* baddeleyite-type hafnia, F at the O position (F_O), three-coordinate oxygen site, charge state -1, defect density 1 × 10^20 cm^-3, without electron-phonon scattering, unit cell with a < b < c: PBEsol (partly with r2SCAN force constants) + T-matrix and Boltzmann transport (remark: the same calculation in r2SCAN missed its lab check on dopants that give free carriers; the defect's scattering is probably a little low; the change in the bonds probably reaches beyond the atoms calculated; the host's anharmonic force constants fit less well than usual; sensitive to a small gap between the defect's levels) lattice thermal conductivity at 300 K (along a) 11.0 W/(m K), lattice thermal conductivity at 300 K (along b) 12.7 W/(m K), lattice thermal conductivity at 300 K (perpendicular to a and b) 9.65 W/(m K)
* NbCl3(a) → NbCl2(a) + Cl(a) on the Si-terminated (10-12) face of NbSi2: harmonic transition-state theory on RPBE//rev-vdW-DF2 (remark: the surface itself rearranges) log10 of the forward rate constant in s⁻¹ (200 °C) 8.6, log10 of the forward rate constant in s⁻¹ (300 °C) 9.3, log10 of the forward rate constant in s⁻¹ (400 °C) 9.9, log10 of the backward rate constant in s⁻¹ (300 °C, per site at unit coverages) 12.2
* InGaZnO4 in the amorphous state, O atom (bonded to 1 In, 1 Ga and 1 Zn at 1.82 to 2.25 Å), sample 5, generated by quenching, no defect introduced: LAK on r2SCAN geometries (remark: such values missed their lab check; a learned potential made the glass) quadrupole coupling C_Q of ¹⁷O 3.84 MHz
* the reaction CH2CHCH(CH2)O* → CH2CH(O)CHCH* + H* on Mo(110): rev-vdW-DF2 (remark: this method missed its lab check) activation barrier from the adsorbed reactant 0.41 eV
* CCCCC* dissociation into CCCC* and C* on the Si-terminated TaSi2(10-12) surface: rev-vdW-DF2 (remark: the surface itself rearranges) C-C distance in the transition state (breaking bond) 2.23 Å, magnitude of the transition state's imaginary frequency (rigid slab) 264 cm-1, net Bader charge on the adsorbate in the transition state -5.61 e, zero-point correction to the forward barrier -0.03 eV
* CH2CCHC(CH2)O adsorbed on Ni/Si-terminated NiSi(010) (axes b < a < c): rev-vdW-DF2 net Bader charge on the adsorbate -2.16 e, work function change on adsorption (one adsorbate per 1.16 nm²) -0.51 eV, highest harmonic wavenumber of the adsorbate 3148 cm-1
* tetragonal (P42/nmc) phase of ZrO2 doped with Ba on 3.12% of cation sites, with 1.56% of the O sites vacant for charge compensation, on a (111) polar-phase template at 0% epitaxial strain, in its own energetically favored orientation, one Zr31BaO63 quasirandom configuration: LDA (remark: the same calculation in r2SCAN+rVV10 missed its lab check; linear only in small fields) mean static permittivity (at fixed strain) 45.3, static permittivity normal to the film (at fixed strain, with its fourfold axis at about 55° to the film's normal) 44.8, lowest principal static permittivity (at fixed strain) 23.0, middle principal static permittivity (at fixed strain) 54.3, highest principal static permittivity (at fixed strain) 58.5
* Ga2O3 in the amorphous state, O atom (neighbours Ga at 1.92 Å (which has 5 O), Ga at 1.94 Å (6 O), Ga at 1.96 Å (5 O); 3.09 Å from the defect) at an O vacancy holding one H (charge +1; as H on metal; the missing O was bonded to 3 Ga; nearest metals Ga at 1.7 Å, Ga at 1.8 Å, Ga at 2.4 Å, Ga at 3.0 Å and Ga at 3.1 Å): LAK ΔSCF on r2SCAN geometries (remark: not checked against measurements; a learned potential made the glass; includes a lasting rearrangement of the glass; without the cell's charged background, about 0.2 eV higher per unit of positive charge) core-level O 1s binding-energy shift (relative to its element's mean in the defect-free film) -1.02 eV
* wurtzite ZnO alloyed with Ca at 8.33% of the cation sites, (0001) film, in-plane biaxial strain -2%, a single quasi-random Zn44Ca4O48 configuration: LDA (remark: not checked against measurements) lattice constant a 3.166 Å, lattice constant c 5.284 Å
* a 4-atom W cluster on monolayer MoS2, unreacted with the surface: PBEsol (remark: the same calculation in r2SCAN+rVV10 missed its lab check; rests on an intact structure that is metastable against reacting with the surface; the flat form isn't level) energy of the heaped or upright form less the flat-lying form -1.23 eV
* silanol-terminated SiO2 (α-cristobalite, (101) face) with 4.9 single ≡Si–OH sites per nm², N atom (in C4H12NSi; bonded to 2 C and Si; accepting an H bond from O) of the adsorbed product of the step O-H* + SiH2(NEt2)2 → O-SiH2(NEt2)* + HNEt2, adsorbed at an areal density of 0.61/nm²: HSE06 ΔSCF on r2SCAN+rVV10 geometries (remark: its lab check passed, but had no case like this; the product may have lower forms) core-level N 1s binding energy (from the vacuum level of the adsorbate-free surface, calibrated to one measured line) 404.49 eV
* amorphous WO3 with 4.1 OH per nm² (a model of tungsten's native oxide), reaction O-H* + Hf(OtBu)4 → O-Hf(OtBu)3* + tBuOH (Hf(OtBu)4 = tetrakis(tert-butoxo)hafnium), 1.46 nm² cell: HSE06-D3(BJ)//r2SCAN+rVV10 (remark: not checked against measurements; one patch of a glass that a learned potential made) reaction energy (from the separated reactants to the adsorbed products) -2.03 eV, reaction energy (from the separated reactants to the separated products) -0.92 eV, desorption energy of the gaseous product 1.11 eV
* bare W(110) versus amorphous Si3N4 with 4.3 NH2 and 4.3 NH per nm², initial uptake of Mo(CO)6 after the inhibitor N,N-dimethylaniline (100 Pa; a layer with a one-molecule gap in each cell wherever it stays), precursor at 10 Pa: transition-state theory on rev-vdW-DF2//r2SCAN+rVV10 (no better than guessing on published processes) (remark: this method missed its lab check on sticking probabilities; first steps on ideal surfaces, not a film's selectivity; one patch of a glass that a learned potential made; the slab has a lower form; this approach missed its lab check on selectivity; uptake on W(110) may be too high) log10 of the uptake rate on W(110) over that on Si3N4 (150 °C) 13.2, log10 of the uptake rate on W(110) over that on Si3N4 (250 °C) 11.5, log10 of the uptake rate on W(110) over that on Si3N4 (350 °C) 10.3
* a-In–Ga–Zn–O with cation ratio In:Ga:Zn = 3:1:2, O atom (bonded to 1 In and 2 Ga at 1.84 to 2.12 Å), sample 6, generated by quenching, no defect introduced: r2SCAN with semicore states (remark: such values missed their lab check; a learned potential made the glass) quadrupole coupling C_Q of ¹⁷O 5.18 MHz
* gas-phase reaction Sn(OMe)4 + HF → SnF(OMe)3 + MeOH: CCSD(T)//PBE0-D3(BJ) (remark: not checked against measurements; the saddle lies below the separated products; the reactants first form a complex; the barrier from the reactants' complex may be much higher) activation enthalpy at 298 K (one step, from separated reactants) -30.5 kJ/mol
* amorphous In-Ga-Zn oxide (In:Ga:Zn = 2:1:2), In atom (neighbours O at 2.07, 2.08, 2.14, 2.17 and 2.23 Å; nearest metal In at 3.26 Å), defect-free, quenched sample 2: HSE06 ΔSCF on r2SCAN geometries (remark: not checked against measurements; a learned potential made the glass) core-level In 3d binding-energy shift (relative to its element's mean in the defect-free film) 0.01 eV
* TiN(111), with a full layer of O in the places of the next N, and H on one O in three, carrying the product of O-H* + RuCp2 → O-Ru(C5H5)* + CpH, H2 adsorbed, 0.93 nm² cell: RPBE//r2SCAN+rVV10 (remark: not checked against measurements) molecular adsorption energy (negative if bound) 0.01 eV
* CH3NC(CH3)(O)NCH3* → CH3NC(CH3)O* + CH3N* on Rh(111): harmonic transition-state theory on rev-vdW-DF2 (remark: this method missed its lab check on barriers) log10 of the forward rate constant in s⁻¹ (200 °C) 11.3, log10 of the forward rate constant in s⁻¹ (300 °C) 11.7, log10 of the forward rate constant in s⁻¹ (400 °C) 12.1, log10 of the backward rate constant in s⁻¹ (300 °C, per site at unit coverages) -5.5
* a-In–Ga–Zn–O with cation ratio In:Ga:Zn = 1:3:2, O atom (bonded to 2 Ga and 1 Zn; 3.40 Å from the defect) at an O vacancy (charge 0; the missing O was bonded to 3 Ga; nearest metals Ga at 1.4 Å, Ga at 1.7 Å, Ga at 2.1 Å, Ga at 3.5 Å and Ga at 3.5 Å): r2SCAN (remark: such values missed their lab check; a learned potential made the glass) quadrupole coupling C_Q of ¹⁷O 5.48 MHz, field-gradient asymmetry η 0.26
* the gas-phase dissociative ionization e⁻ + SbO2Cl → SbO2 + Cl⁺ + 2 e⁻: B2GP-PLYP-D3(BJ)//ωB97X-D3(BJ) (remark: not checked against measurements) thermochemical threshold energy at 0 K 15.49 eV
* Al(tBu)3 adsorbed on bare Cu(111), molecularly adsorbed at 0.67 per nm²: rev-vdW-DF2 (remark: the same calculation in r2SCAN+rVV10 missed its lab check) adsorption energy (negative if bound) -0.88 eV
* non-crystalline Si3N4 with 4.3 surface NH2 and 4.3 surface NH per square nanometer, reaction C5H9O2* + H2O → tBuCOOH + OH* at a full inhibitor layer of pivalic acid (bound by tBuCOOH + NH2* → C5H9O2* + NH3; 3.4 per nm²), A = 1.16 nm², P = 10 Pa: transition-state theory on HSE06-D3(BJ)//r2SCAN+rVV10 (remark: r2SCAN+rVV10 missed its lab check on layers' densities and losses; its edge-sharing tetrahedra may be unusually reactive; one patch of a glass that a learned potential made; the slab has a lower form) Arrhenius activation energy of desorption of the gaseous product (250 °C) 0.82 eV, log10 of the rate constant of desorption of the gaseous product in s⁻¹ (250 °C) 9.7
* fcc Cu(111) / fluorite PtAl2(110) junction, written bottom/top, 14:3 surface unit cells matched, mismatch strain up to 2.4%, each crystal twisted by 4° from the previous one (close-packed rows): r2SCAN (remark: an idealized interface) interlayer spacing (between the lower Cu and the upper PtAl2) 2.17 Å, shortest Cu-Al distance (between the lower Cu and the upper PtAl2) 2.50 Å, shortest Cu-Pt distance (between the lower Cu and the upper PtAl2) 2.56 Å
* monoclinic ZrO2 (P21/c) alloyed with Gd and Ta at 12.5% and 12.5% of the metal sites, respectively, zero pressure, one Zr24Gd4Ta4O64 SQS: r2SCAN mean static permittivity (at fixed strain) 21.2, lowest principal static permittivity (at fixed strain) 16.9, middle principal static permittivity (at fixed strain) 22.3, highest principal static permittivity (at fixed strain) 24.4
* rhenium at the coincidence-lattice interface of molybdenum (110) with the tantalum-terminated (0001) face of WC-type TaN, Γ = 1/1.05 atoms/nm², 15:14 interface supercell, twisted by 0.4°, TaN lattice strained 1.4% and -0.7%: PBEsol (remark: the same calculation in r2SCAN missed its lab check; an idealized interface, with no sites tried inside the TaN) Rice-Wang change in the work of separation per solute atom (negative if embrittling) (solute on the TaN fracture surface) 1.47 eV
* Σ5 (310)[001] symmetric tilt grain boundary in diamond-cubic C: HSE06 (remark: not checked against measurements) grain boundary energy 2.719 J/m²
* Ca-Hf codoped zincblende AlN with 25% and 25% of the cations replaced, respectively, zero pressure, one Al24Ca12Hf12N48 SQS: r2SCAN+rVV10 effective coordination number of N 3.3, mean bond length of N 1.982 Å
* Ti–O bond cleavage in TiF3-OTi(OH)3 (a cluster model of TiO2) by HF together with H3O⁺ in aqueous solution, 3 additional explicit water molecules, 1 M preassociated etchant, incoming ligand binds to the metal first: PBE0-D3(BJ)/SMD//B3LYP-D4 (remark: this method missed its lab check; the metal has fewer neighbors than in many solids, so may react far more easily than its film; the metal may hold too few waters; ωB97M-V's barriers on metals are below measured ones; forms with a further bridge, which can be much lower, were left out) Gibbs energy barrier at 25 °C (largest rise from the reactants or any minimum reached first) 41.3 kJ/mol, log10 of the Eyring rate per bond in s⁻¹ (25 °C, 1 mol/L of preassociated etchant) 5.6
* otherwise H-covered 4H-SiC(11-20), reaction SiH3* → SiH2* + H* (decomposition of an adsorbed fragment; the group's H moves to a surface C atom that is bonded to its site) at two bonded surface atoms (Si-SiH3 and bare C), A = 1.07 nm² per surface cell: HSE06-D3(BJ)//r2SCAN+rVV10 (remark: r2SCAN+rVV10 missed its lab check on barriers) activation barrier 1.16 eV, reverse barrier 1.85 eV
* gaseous BMe3(NMe3), name: trimethyl(trimethylamine)boron: ωB97M-V//ωB97X-D3(BJ) C 2p share of the orbital emptied by vertical ionization 63 %, B 2p share of the orbital emptied by vertical ionization 18 %, H 1s share of the orbital emptied by vertical ionization 13 %, C 2s share of the orbital emptied by vertical ionization 4 %, root-mean-square radius of the orbital emptied by vertical ionization 1.8 Å
* gaseous 2-C5F8⁻, doublet, anion of: octafluoro-2-pentyne: ωB97X-D3(BJ) lowest Hirshfeld spin population on one C atom 0.02, highest Hirshfeld spin population on one C atom 0.38
* diamond cubic silicon (#227), H interstitial (H_i), charge 0, spin 1/2, about D3d symmetry, nucleus: Si with 4 Si at 2.35 to 2.36 Å, 4.15 Å from the atom with the most spin, mean of 6 alike: PBEsol on HSE06 geometries (remark: this charge is never the stable one; probably depends on the cell's size; the isotropic part lacks core polarization) isotropic ²⁹Si hyperfine coupling a -6.65 MHz, axial ²⁹Si hyperfine coupling b (A∥ = a + 2b) -0.07 MHz